DFT results

At the HSE06 (relaxed in HSE06) level, substitutional N at the O site in a-InGaZnO with In:Ga:Zn = 1:4:1 (at an O site originally bonded to Ga at 1.83 Å, Ga at 1.87 Å, In at 2.25 Å) (remark: a learned potential made the glass; not checked against measurements, and a related check on crystals missed; the RPA puts such levels lower in energy; one site in one model) shows a trap depth E$_{c}$ − E$_{t}$ (+1/−1) of 1.26 eV.
According to harmonic transition-state theory on optB88-vdW//rev-vdW-DF2, the decomposition of adsorbed SiClI$_{3}$ to adsorbed SiI$_{3}$ and adsorbed Cl on silicon-terminated TiSi(210) (indexed with b < c < a) (remark: the same calculation in rev-vdW-DF2 missed its lab check on barriers; an adsorbate has partly split; an earlier saddle may be higher; it probably has a faster way to split; no saddle was found on the path) has a log10 k$_{fwd}$ (s⁻¹) at 200 °C of 12.4, a log10 k$_{fwd}$ (s⁻¹) at 300 °C of 12.6, a log10 k$_{fwd}$ (s⁻¹) at 400 °C of 12.8 and a log10 of the backward rate constant in site⁻¹ s⁻¹ at 300 °C and unit coverages of 6.5.
According to ωB97M-V//ωB97X-D3(BJ), gaseous SiCl3CH2SiCl2 (remark: not checked against measurements) has an adiabatic IP (cation undergoes rearrangement) of 6.57 eV.
According to HSE06 on r2SCAN+rVV10 geometries, tetragonal (P42/nmc) HfO$_{2}$:B with B at a cation-site fraction of 6.25% and compensating V_O at an O-site fraction of 1.56% (stress-free, one quasi-random Hf30B2O63 cell) (remark: the same calculation in r2SCAN+rVV10 missed its lab check; the tetragonal cell is distorted, and is tetragonal only on average) has an energy difference from the polar Pca2_1 phase, E − E(Pca2_1) of 18.1 meV per formula unit.
At the binary-encounter-Bethe (BEB) theory on Hartree-Fock orbitals with an ωB97M-V threshold level, gaseous MoO2H2 (name: dihydridodioxomolybdenum) (remark: not checked against measurements; Hartree-Fock's electronic state may differ from DFT's) shows an electron-impact total ionization cross section (TICS) at 12 eV of 0.00340 Å², an electron-impact total ionization cross section (TICS) at 15 eV of 0.360 Å², an electron-impact total ionization cross section (TICS) at 20 eV of 1.84 Å², an electron-impact total ionization cross section (TICS) at 30 eV of 4.19 Å², an electron-impact total ionization cross section (TICS) at 50 eV of 6.27 Å² and an electron-impact total ionization cross section (TICS) at 70 eV of 6.95 Å².
According to PBEsol on r2SCAN+rVV10 geometries, a rutile-based superlattice of TiO$_{2}$ and SnO$_{2}$ layered parallel to the (001) plane (1 and 3 cation planes in turn, stress-free, space group Cmmm, the ideal rutile cell's axes a ≤ b) (remark: not checked against measurements) has an a-axis Born effective charge averaged over the O atoms of -2.33 e, a mean Born effective charge Z*$_{bb}$ of O of -2.33 e and a mean Born effective charge Z*$_{cc}$ of O of -2.61 e.
At the r2SCAN + dilute-defect thermodynamics level, Si on Ni's site in Ni2Si (space group Pnma) (site of multiplicity 4 and symmetry .m., lowest such form found) (remark: not checked against measurements) shows an apparent activation energy of defect formation at 300 °C in the perfectly stoichiometric compound of 2.47 eV, an apparent defect formation energy at 300 °C, 0.2 at.% excess Ni of 3.34 eV and an apparent defect formation energy at 300 °C, 0.2 at.% excess Si of -0.13 eV.
According to PBEsol on rescaled r2SCAN geometries, a substrate-free layer, 0.73 nm thick, parallel to the (111) plane of Mo (space group Im$\bar{3}$m) (8 atomic layers, with 5.8 H atoms/nm² adsorbed in an ordered layer on the top face) (remark: not checked against measurements) has a hydrogen adsorption energy ΔE$_{ads}$ per adatom (referenced to ½ H$_{2}$, negative if favorable, without zero-point correction) of -0.84 eV.
According to HSE06 ΔSCF on r2SCAN+rVV10 geometries, a C atom (in CH3; bonded to 3 H, and to Al of the surface; one of 2 alike) of reacted InMe3 (split into CH3In (on N) and 2 × CH3 (on Al)) on bare AlN(10$\bar{1}$0) surface (coverage 1.08 per nm²) (remark: its lab check passed, but had no case like this; other products may be lower) has a C 1s core-level binding energy (CLBE, from the surface's pre-adsorption vacuum level, aligned to one measured peak) of 288.18 eV.
At the r2SCAN+rVV10 level, monoclinic (P21/c) Hf0.5Zr0.5O2 with Lu on 18.8% of the cation sites and compensating vacancies on 4.69% of the O sites (stress-free, one quasi-random Hf13Zr13Lu6O61 cell) (remark: the monoclinic phase is strongly distorted) shows an ε$_{r}$^S (static, mean) of 17.8, a smallest principal component of the clamped static dielectric tensor of 15.8, an intermediate principal static dielectric constant (strain-clamped) of 18.0 and a largest eigenvalue of the static dielectric tensor at fixed strain of 19.7.
According to LAK + Boltzmann transport, CaF2-type AuAl$_{2}$(110) with a single adsorbed N atom per supercell (153 Å² surface cell) (remark: the same calculation in r2SCAN missed its lab check on pure metals; the bare face reconstructs in this cell; includes a change of the whole surface's reconstruction) has a diffuse scattering fraction 1 - p (0 for specular scattering) of 0.655, a surface-scattering contribution to the resistivity–thickness product per surface, thick-film limit, averaged over current directions of 11.63 μΩ cm nm, an excess resistivity × film thickness per surface, thick-film limit, for current flow along [1$\bar{1}$0] of 12.22 μΩ cm nm, an excess resistivity × film thickness per surface, thick-film limit, for current flow along [001] of 11.05 μΩ cm nm, a diffuse scattering cross section per defect of 57.3 Å² and a Δ(ρd) at 1 defect/nm², relative to the clean surface of 10.18 μΩ cm nm.
At the ωB97M-V//ωB97X-D3(BJ) level, the dissociation of TiCl(OH)$_{3}$⁺ into TiCl(OH)$_{2}$⁺ and OH in the gas phase (remark: not checked against measurements) shows a dissociation energy (T = 0 K) of 1.87 eV.
According to ωB97M-V//r2SCAN+rVV10, F$_{2}$ adsorbed on Si(111)-(1×1)-H with monolayer H termination of the top Si atoms (coverage 0.87 per nm², reacted: split into 2 × F (on Si), 1 F-F bond opened) (remark: not checked against measurements) has an energy change on reactive adsorption of the gas-phase molecule (negative if exothermic) of -7.38 eV.
According to rev-vdW-DF2, the reaction H2* → 2 H* on Ir(111) precovered with 13.6 F per nm² (1.03 nm² cell) has a H–H separation in the transition state of the bond undergoing scission of 2.00 Å, a modulus of the imaginary harmonic frequency of the transition structure on a rigid slab of 640 cm⁻¹, a net QTAIM charge on the adsorbate in the transition state of 0.09 e and a zero-point vibrational energy correction to the forward reaction barrier of -0.05 eV.
According to LAK on r2SCAN geometries, an O atom (bonded to 2 Ga and 1 Zn; 3.52 Å from the defect) at an O vacancy (charge 0; the missing O was bonded to 1 Ga and 2 Zn; nearest metals Zn at 1.4 Å, Ga at 1.5 Å, Zn at 2.2 Å, Ga at 3.2 Å and Ga at 3.5 Å) in a-Ga-Zn-O (cation ratio Ga:Zn = 1:2) (remark: such values missed their lab check; a learned potential made the glass) has a ¹⁷O quadrupolar coupling constant C_Q of 5.04 MHz.
At the B3LYP-D4/C-PCM level, the oxidation of the Ge–Ge bond in the Ge model cluster Ge(GeH$_{3}$)$_{2}$F-GeH$_{3}$ by aqueous H$_{2}$O$_{2}$ (3 further explicit waters, etchant at 1 mol/L, multistep oxidation) (remark: this method missed its lab check; ωB97M-V's barriers for Ge and SiGe are far above those from measured etch rates) shows a Gibbs energy change at 25 °C on going from the structure at the foot of the ωB97M-V barrier to the one at its top of 118.6 kJ mol⁻¹.
According to ωB97X-D3(BJ), the gas-phase ScCl$_{3}$ + SiH$_{2}$I$_{2}$ ligand-exchange product complex before dissociation into ScCl$_{2}$I and SiH$_{2}$ClI (singlet) has a d(Si–Cl) for the bond formed by the reaction of 2.12 Å and a MBO of the Si–Cl bond that forms in the reaction of 0.89.
At the r2SCAN+rVV10 level, one CO2 molecule in amorphous Si4O5N2 (at one cell's lowest site, centred 2.7 Å from the nearest atom of the undisturbed glass, closest contact C to O 2.74 Å, at rest) (remark: a learned potential made the glass; for the intact gas, which may also react with the glass) shows a rigid-host harmonic ω$_{max}$ of the guest of 2410 cm⁻¹, an ω$_{harm}$ of the guest (2nd highest mode, fixed host) of 1350 cm⁻¹, a 3rd highest harmonic normal-mode frequency of the gas species with the glass network fixed of 640 cm⁻¹, an ω$_{harm}$ of the guest (4th highest mode, fixed host) of 630 cm⁻¹, an ω$_{harm}$ of the guest (5th highest mode, fixed host) of 190 cm⁻¹ and an ω$_{harm}$ of the guest (6th highest mode, fixed host) of 180 cm⁻¹.
According to PBEsol, polar orthorhombic (Pca21) HfO2 with Y on 3.12% of the cation sites and Ta on 3.12% of the cation sites (stress-free, one quasi-random Hf30YTaO64 cell, uniform polarization reversal through the tetragonal structure) (remark: the same calculation in r2SCAN+rVV10 missed its lab check; real films switch at far lower fields) has an intrinsic switching field from the maximum slope of the energy path, forward of 17.2 MV/cm and a theoretical intrinsic coercivity from the steepest slope of the polarization-reversal path, backward of 18.3 MV/cm.
At the transition-state theory on r2SCAN+rVV10 level, the reaction O-H* + HfCp2Me2 → O-Hf(C5H5)2Me* + CH4 (HfCp2Me2 = bis(cyclopentadienyl)dimethylhafnium) at a full inhibitor layer of bis(dimethylamino)dimethylsilane (bound by SiMe2(NMe2)2 + H* → SiC4H12N* + C2H7N; 1.7 per nm²), less one molecule per cell, on amorphous HfO$_{2}$ with 6.7 OH/nm² (1.19 nm² cell, gas at 10 Pa) (remark: not checked against measurements; one patch of a glass that a learned potential made; with estimated vibrations) shows an Arrhenius activation energy referenced to the adsorbed state at 250 °C of 1.00 eV, a log10(ν / s⁻¹) of the reaction out of the adsorbed state at 250 °C of 10.8, a log10 of the first-order rate constant for reaction of the adsorbed species, in s⁻¹, at 250 °C of 1.2, a log10(k_−1/s⁻¹) for the reverse step at 250 °C of -11.8, an Arrhenius-form activation energy for release of the gaseous product from the surface at 250 °C of 0.13 eV and a log10(ν$_{des}$ / s⁻¹) of the gaseous product at 250 °C of 12.9.
At the optB88-vdW//rev-vdW-DF2 level, SiClCH3 adsorbed on Si-terminated TaSi2(10-12) (remark: the same calculation in rev-vdW-DF2 missed its lab check) shows a formation energy ΔE$_{f}$ with respect to gaseous CH$_{4}$, SiH$_{4}$, HCl and H$_{2}$ of -1.22 eV.
According to r2SCAN-D4//ωB97X-D3(BJ), the protolysis reaction NbF₅(g) + (CH₃)₂NNH₂(g) → Nb(CH₃N(CH₃)NH)F₄(g) + HF(g) (remark: the same calculation in ωB97M-V missed its lab check on activation energies; the saddle lies below the separated products) has a ΔH‡ (298 K, singlet path, vs. separated reactants) of -14.0 kJ mol⁻¹.
At the harmonic transition-state theory on RPBE//rev-vdW-DF2 level, the bond scission of adsorbed CH$_{3}$CH$_{2}$CH$_{3}$ that gives CH$_{3}$CH$_{2}$CH$_{2}$* and H* on rhodium (111) shows a log10 of the backward rate constant in site⁻¹ s⁻¹ at 300 °C and unit coverages of 10.1 and a log10 of the reactive sticking coefficient at 300 °C of -12.1.
At the CCSD(T)//ωB97X-D3(BJ) level, the reaction LaF$_{3}$(g) → LaF$_{2}$(g) + F(g) (remark: not checked against measurements) shows a bond dissociation energy D_0 of 6.66 eV.